Computed values

## As3 Ga4 P1 (Amm2, orthorhombic), (001) plane strained biaxially by -1.5%
GFN1-xTB (tight binding) results
lowest optical phonon at the zone centre (negative if imaginary): 47.32 cm⁻¹

## cubic gallium mononitride, (001) plane strained biaxially by +1.5%
PBE results
lowest optical phonon at the zone centre (negative if imaginary): 500.6 cm⁻¹
mean electronic relative permittivity: 6.266
long-wavelength refractive index (mean over directions): 2.503
experiment: unstrained GaN (zincblende, F-43m): electronic permittivity = 5.3 (300 K), refractive index = 2.5 (at 413 nm)

## tellurium-I, (0001) plane strained biaxially by -2%
PBE+D3+SOC results
lowest optical phonon at the zone centre (negative if imaginary): 68.50 cm⁻¹

## SrGa$_{2}$ (strontium digallide) (P6/mmm, hexagonal), under uniaxial strain of -1.5% in the [1-100] direction
PET-MAD-S 1.6 (machine-learned potential) results
lowest optical phonon at the zone centre (negative if imaginary): 92.53 cm⁻¹

## GeSe (germanium(II) selenide), sheet, under an in-plane biaxial strain of +1.5%
PBE results
lowest optical phonon at the zone centre (negative if imaginary): 67.75 cm⁻¹

## Mo3 N4 Nb1 (Cmmm, orthorhombic)
PET-OMAD-S (machine-learned potential) results
lowest optical phonon at the zone centre (negative if imaginary): -321.6 cm⁻¹

## YPtBi (F-43m), -0.8% uniaxial strain along [001]
MACE-MPA-0+D3(BJ) (machine-learned potential) results
lowest optical phonon at the zone centre (negative if imaginary): 120.7 cm⁻¹

## fluorite-type CoSi2 (Fm-3m)
r2SCAN results
lowest optical phonon at the zone centre (negative if imaginary): 340.3 cm⁻¹